DFT results

LAK on r2SCAN geometries run on In-Ga-Zn oxide (amorphous, 3:2:1 metal atomic ratio), H atom (of a hydroxyl; nearest O at 0.992 and 1.65 Å; its O has Zn at 2.01 Å (which has 4 O), Ga at 2.03 Å (5 O), Zn at 2.12 Å (4 O)) at interstitial H (charge +1; as a hydroxyl; nearest metals Ga at 2.4 Å, Zn at 2.4 Å, Zn at 2.6 Å, In at 2.6 Å and In at 2.7 Å) (remark: such values missed their lab check, which had only other elements; a learned potential made the glass) finished: C_Q(²H) = 0.201 MHz, EFG tensor asymmetry = 0.06
LAK on r2SCAN geometries run on amorphous In-Ga-O with In:Ga = 1:5, H atom (neighbours In at 1.68 Å (which has 4 O), Ga at 2.17 Å (3 O); nearest O at 2.46 and 2.49 Å) at an O vacancy holding one H (charge -1; as H on metal; the missing O was bonded to 1 In and 2 Ga; nearest metals Ga at 1.4 Å, Ga at 1.6 Å, In at 2.4 Å, Ga at 2.8 Å and Ga at 3.4 Å) (remark: such values missed their lab check, which had only other elements; a learned potential made the glass; metals trap two of the electrons, and in HSE06 such forms are almost never as stable as charge +1) finished: C_Q(²H) = 0.079 MHz, EFG tensor asymmetry = 0.18
HSE06 on r2SCAN geometries run on amorphous Ga-Zn-O with Ga:Zn = 1:1, H atom (neighbours Zn at 1.60 Å (which has 3 O), Zn at 1.67 Å (3 O); nearest O at 2.65 and 2.68 Å) at interstitial H (charge -1; as H on metal; nearest metals Zn at 1.6 Å, Zn at 1.7 Å, Ga at 2.8 Å, Ga at 3.3 Å and Zn at 3.4 Å) (remark: such values missed their lab check, which had only other elements; a learned potential made the glass; usually not the lowest form at this charge; includes a lasting rearrangement of the glass) finished: C_Q(²H) = 0.061 MHz, EFG tensor asymmetry = 0.62
LAK on r2SCAN geometries run on amorphous In-Ga-O with In:Ga = 3:1, H atom (of a hydroxyl; nearest O at 0.982 and 1.82 Å; its O has In at 2.14 Å (which has 6 O), In at 2.24 Å (6 O)) at interstitial H (charge -1; as a hydroxyl; nearest metals In at 2.6 Å, In at 2.6 Å, In at 2.7 Å, In at 2.7 Å and In at 3.1 Å) (remark: such values missed their lab check, which had only other elements; a learned potential made the glass; metals trap two of the electrons, and in HSE06 such forms are almost never as stable as charge +1; includes a lasting rearrangement of the glass) finished: C_Q(²H) = 0.237 MHz, EFG tensor asymmetry = 0.07
LAK on r2SCAN geometries run on amorphous InGaZnO4 (cooled at 270 K/ps), H atom (neighbours Zn at 1.70 Å (which has 3 O), Zn at 1.73 Å (3 O), Zn at 2.21 Å (4 O); nearest O at 2.60 and 2.62 Å) at an O vacancy holding one H (charge -1; as H on metal; the missing O was bonded to 1 In, 1 Ga and 2 Zn; nearest metals Ga at 1.7 Å, Zn at 1.9 Å, In at 2.1 Å, Zn at 2.2 Å and Zn at 3.4 Å) (remark: such values missed their lab check, which had only other elements; a learned potential made the glass; metals trap two of the electrons, and in HSE06 such forms are almost never as stable as charge +1) finished: C_Q(²H) = 0.064 MHz, EFG tensor asymmetry = 0.06
LAK on r2SCAN geometries run on amorphous In-Ga-O with In:Ga = 2:1, H atom (of a hydroxyl; nearest O at 0.989 and 1.67 Å; its O has In at 2.13 Å (which has 6 O), In at 2.29 Å (6 O), In at 2.31 Å (5 O)) at interstitial H (charge +1; as a hydroxyl; nearest metals In at 2.3 Å, In at 2.6 Å, In at 2.7 Å, In at 2.7 Å and Ga at 3.0 Å) (remark: such values missed their lab check, which had only other elements; a learned potential made the glass) finished: C_Q(²H) = 0.214 MHz, EFG tensor asymmetry = 0.06
r²SCAN run on amorphous In-Ga-Zn oxide (In:Ga:Zn = 10:1:1), H atom (neighbours In at 1.92 Å (which has 5 O), In at 2.12 Å (5 O); nearest O at 2.42 and 2.45 Å) at interstitial H (charge -1; as H on metal; nearest metals In at 1.9 Å, In at 2.1 Å, Ga at 2.3 Å, Ga at 2.6 Å and In at 2.8 Å) (remark: such values missed their lab check, which had only other elements; a learned potential made the glass; usually not the lowest form at this charge) finished: C_Q(²H) = 0.043 MHz, EFG tensor asymmetry = 0.24
LAK on r2SCAN geometries run on a-In2O3, H atom (of a hydroxyl; nearest O at 1.022 and 1.58 Å; its O has In at 2.11 Å (which has 6 O), In at 2.24 Å (6 O), In at 2.40 Å (5 O)) at interstitial H (charge -1; as a hydroxyl; nearest metals In at 2.4 Å, In at 2.5 Å, In at 2.7 Å, In at 2.9 Å and In at 2.9 Å) (remark: such values missed their lab check, which had only other elements; a learned potential made the glass; it may ionize in a larger cell; metals trap two of the electrons, and in HSE06 such forms are almost never as stable as charge +1; includes a lasting rearrangement of the glass) finished: C_Q(²H) = 0.142 MHz, EFG tensor asymmetry = 0.16
LAK on r2SCAN geometries run on amorphous In-Ga-Zn oxide (In:Ga:Zn = 5:1:6), H atom (neighbours Zn at 1.74 Å (which has 3 O), Zn at 1.75 Å (3 O), Zn at 1.91 Å (3 O); nearest O at 2.73 and 2.82 Å) at an O vacancy holding one H (charge +1; as H on metal; the missing O was bonded to 4 Zn; nearest metals Zn at 1.9 Å, Zn at 1.9 Å, Zn at 1.9 Å, Zn at 2.2 Å and Ga at 3.4 Å) (remark: such values missed their lab check, which had only other elements; a learned potential made the glass) finished: C_Q(²H) = -0.044 MHz, EFG tensor asymmetry = 0.54
LAK on r2SCAN geometries run on a-Ga2O3, H atom (of a hydroxyl; nearest O at 0.976 and 1.94 Å; its O has Ga at 1.91 Å (which has 4 O), Ga at 2.05 Å (6 O), Ga at 2.30 Å (6 O)) at interstitial H (charge +1; as a hydroxyl; nearest metals Ga at 2.3 Å, Ga at 2.4 Å, Ga at 2.7 Å, Ga at 2.7 Å and Ga at 3.0 Å) (remark: such values missed their lab check, which had only other elements; a learned potential made the glass) finished: C_Q(²H) = 0.260 MHz, EFG tensor asymmetry = 0.06
r²SCAN run on amorphous Ga-Zn-O with Ga:Zn = 1:5, H atom (neighbours Zn at 1.62 Å (which has 3 O), Zn at 1.66 Å (3 O); nearest O at 2.44 and 2.91 Å) at an O vacancy holding one H (charge -1; as H on metal; the missing O was bonded to 5 Zn; nearest metals Zn at 2.0 Å, Zn at 2.0 Å, Zn at 2.2 Å, Zn at 2.4 Å and Zn at 2.5 Å) (remark: such values missed their lab check, which had only other elements; a learned potential made the glass; it may ionize in a larger cell; metals trap two of the electrons, and in HSE06 such forms are almost never as stable as charge +1) finished: C_Q(²H) = 0.077 MHz, EFG tensor asymmetry = 0.36
LAK on r2SCAN geometries run on In-Ga-Zn oxide (amorphous, 2:1:2 metal atomic ratio), H atom (of a hydroxyl; nearest O at 0.970 and 2.47 Å; its O has In at 2.12 Å (which has 6 O), In at 2.17 Å (5 O)) at interstitial H (charge -1; as a hydroxyl; nearest metals In at 2.6 Å, In at 2.6 Å, Zn at 2.8 Å, In at 2.9 Å and Zn at 3.1 Å) (remark: such values missed their lab check, which had only other elements; a learned potential made the glass; it may ionize in a larger cell; metals trap two of the electrons, and in HSE06 such forms are almost never as stable as charge +1) finished: C_Q(²H) = 0.289 MHz, EFG tensor asymmetry = 0.05
HSE06 on r2SCAN geometries run on amorphous Ga-Zn oxide (Ga:Zn = 2:1), H atom (neighbours Ga at 1.63 Å (which has 3 O), Zn at 1.76 Å (4 O); nearest O at 2.52 and 2.69 Å) at interstitial H (charge -1; as H on metal; nearest metals Ga at 1.6 Å, Zn at 1.8 Å, Ga at 3.0 Å, Ga at 3.1 Å and Ga at 3.2 Å) (remark: such values missed their lab check, which had only other elements; a learned potential made the glass; usually not the lowest form at this charge; includes a lasting rearrangement of the glass) finished: C_Q(²H) = 0.091 MHz, EFG tensor asymmetry = 0.06
LAK on r2SCAN geometries run on amorphous In-Zn-O with In:Zn = 2:1, H atom (of a hydroxyl; nearest O at 0.975 and 2.60 Å; its O has In at 2.22 Å (which has 5 O), In at 2.30 Å (5 O), In at 2.44 Å (6 O); H at 1.70 Å) at two interstitial H from a split H2 (charge 0; as one H on metal and a hydroxyl; the metals nearest to either H are Zn at 1.7 Å, In at 2.1 Å, In at 2.6 Å, In at 2.8 Å and In at 2.9 Å) (remark: such values missed their lab check, which had only other elements; a learned potential made the glass) finished: C_Q(²H) = 0.270 MHz, EFG tensor asymmetry = 0.02
r²SCAN run on In-Ga-Zn oxide (amorphous, 1:2:1 metal atomic ratio), H atom (neighbours Ga at 1.66 Å (which has 4 O), Ga at 1.75 Å (4 O); nearest O at 2.35 and 2.40 Å) at an O vacancy with one H 3.9 Å away (charge -1; as H on metal; the missing O was bonded to 1 In, 2 Ga and 1 Zn; the metals nearest to the vacant site are Ga at 1.8 Å, In at 2.0 Å, In at 2.2 Å, Zn at 2.5 Å and In at 3.2 Å) (remark: such values missed their lab check, which had only other elements; a learned potential made the glass; the structure isn't a minimum in HSE06; metals trap two of the electrons, and in HSE06 such forms are almost never as stable as charge +1) finished: C_Q(²H) = 0.089 MHz, EFG tensor asymmetry = 0.12
r²SCAN run on In-Ga-Zn oxide (amorphous, 2:1:3 metal atomic ratio), H atom (neighbours Zn at 1.74 Å (which has 2 O), Zn at 1.79 Å (3 O), Zn at 2.09 Å (4 O), Zn at 2.17 Å (4 O); nearest O at 2.51 and 2.59 Å) at an O vacancy holding one H (charge -1; as H on metal; the missing O was bonded to 1 In and 2 Zn; nearest metals Zn at 1.2 Å, In at 1.8 Å, Zn at 2.0 Å, Zn at 3.2 Å and Zn at 3.3 Å) (remark: such values missed their lab check, which had only other elements; a learned potential made the glass; it may ionize in a larger cell; metals trap two of the electrons, and in HSE06 such forms are almost never as stable as charge +1) finished: C_Q(²H) = -0.034 MHz, EFG tensor asymmetry = 0.60
LAK on r2SCAN geometries run on amorphous Ga-Zn-O with Ga:Zn = 1:2, H atom (of a hydroxyl; nearest O at 0.999 and 1.72 Å; its O has Ga at 1.89 Å (which has 4 O), Zn at 2.03 Å (4 O)) at interstitial H (charge +1; as a hydroxyl; nearest metals Ga at 2.4 Å, Zn at 2.4 Å, Zn at 2.5 Å, Zn at 2.9 Å and Zn at 3.0 Å) (remark: such values missed their lab check, which had only other elements; a learned potential made the glass; includes a lasting rearrangement of the glass) finished: C_Q(²H) = 0.195 MHz, EFG tensor asymmetry = 0.13
HSE06 on r2SCAN geometries run on amorphous Ga-Zn-O with Ga:Zn = 5:1, H atom (neighbours Ga at 1.53 Å (which has 3 O); nearest O at 2.49 and 2.75 Å) at an O vacancy holding one H (charge +1; as H on metal; the missing O was bonded to 3 Ga; nearest metals Ga at 1.7 Å, Ga at 2.7 Å, Ga at 2.8 Å, Ga at 3.1 Å and Ga at 3.4 Å) (remark: such values missed their lab check, which had only other elements; a learned potential made the glass) finished: C_Q(²H) = 0.084 MHz, EFG tensor asymmetry = 0.08
HSE06 on r2SCAN geometries run on amorphous In-Ga-Zn oxide (In:Ga:Zn = 4:1:1), H atom (neighbours Zn at 1.75 Å (which has 3 O), In at 1.84 Å (5 O); nearest O at 2.51 and 2.82 Å) at interstitial H (charge -1; as H on metal; nearest metals Zn at 1.8 Å, In at 1.8 Å, Zn at 3.2 Å, Ga at 3.4 Å and Ga at 3.7 Å) (remark: such values missed their lab check, which had only other elements; a learned potential made the glass; usually not the lowest form at this charge; includes a lasting rearrangement of the glass) finished: C_Q(²H) = 0.067 MHz, EFG tensor asymmetry = 0.21
HSE06 on r2SCAN geometries run on amorphous In-Ga oxide (In:Ga = 1:2), H atom (neighbours Ga at 1.60 Å (which has 3 O), In at 1.94 Å (5 O); nearest O at 2.62 and 2.62 Å) at an O vacancy holding one H (charge +1; as H on metal; the missing O was bonded to 1 In and 2 Ga; nearest metals Ga at 1.7 Å, In at 2.0 Å, Ga at 2.6 Å, Ga at 3.3 Å and In at 3.4 Å) (remark: such values missed their lab check, which had only other elements; a learned potential made the glass) finished: C_Q(²H) = 0.100 MHz, EFG tensor asymmetry = 0.11
r²SCAN run on In-Ga-Zn oxide (amorphous, 5:1:3 metal atomic ratio), H atom (neighbours Ga at 1.65 Å (which has 3 O), Zn at 1.74 Å (3 O); nearest O at 2.56 and 2.68 Å) at an O vacancy holding one H (charge +1; as H on metal; the missing O was bonded to 1 In, 1 Ga and 1 Zn; nearest metals Ga at 1.7 Å, Zn at 1.8 Å, In at 2.3 Å, Zn at 3.4 Å and In at 3.5 Å) (remark: such values missed their lab check, which had only other elements; a learned potential made the glass) finished: C_Q(²H) = 0.070 MHz, EFG tensor asymmetry = 0.47
LAK on r2SCAN geometries run on In-Ga-Zn oxide (amorphous, 1:1:2 metal atomic ratio), H atom (neighbours Zn at 1.60 Å (which has 3 O), Zn at 1.91 Å (5 O); nearest O at 2.60 and 2.63 Å) at interstitial H (charge -1; as H on metal; nearest metals Zn at 1.6 Å, Zn at 1.9 Å, Ga at 2.5 Å, Zn at 2.6 Å and Ga at 3.0 Å) (remark: such values missed their lab check, which had only other elements; a learned potential made the glass; usually not the lowest form at this charge) finished: C_Q(²H) = 0.059 MHz, EFG tensor asymmetry = 0.39
HSE06 on r2SCAN geometries run on In-Ga-Zn oxide (amorphous, 1:1:4 metal atomic ratio), H atom (neighbours Zn at 1.68 Å (which has 4 O), In at 1.89 Å (4 O); nearest O at 2.62 and 2.65 Å) at an O vacancy holding two H (charge 0; as two H on metals; the missing O was bonded to 2 In and 2 Zn; nearest metals In at 2.0 Å, Zn at 2.1 Å, Zn at 2.2 Å, In at 2.9 Å and Ga at 3.1 Å) (remark: such values missed their lab check, which had only other elements; a learned potential made the glass) finished: C_Q(²H) = 0.064 MHz, EFG tensor asymmetry = 0.39
HSE06 on r2SCAN geometries run on In-Ga-Zn oxide (amorphous, 3:1:1 metal atomic ratio), H atom (neighbours In at 1.91 Å (which has 4 O), In at 2.04 Å (5 O); nearest O at 2.72 and 2.77 Å) at an O vacancy holding one H (charge +1; as H on metal; the missing O was bonded to 4 In; nearest metals In at 2.1 Å, In at 2.2 Å, In at 2.6 Å, In at 2.6 Å and In at 3.7 Å) (remark: such values missed their lab check, which had only other elements; a learned potential made the glass) finished: C_Q(²H) = 0.048 MHz, EFG tensor asymmetry = 0.24